Zr2RhAu [P4/mmm] by MS-PBEl -> density of states within about 0.2 eV of the Fermi energy 1.019 states/eV per atom, Fermi velocity averaged over the Fermi surface 4.745 10⁵ m/s